* GeSi6 (R3m): DFT (PBE) lattice constant a 3.892 Å, lattice constant c 66.73 Å, density 2.744 g/cm³, mean distance to the nearest neighbour 2.375 Å